compound; symmetry; theory; net magnetic moment [μB per atom]
Cu2RhO2(SeO4); C2/c, #15; r2SCAN+U; 0.10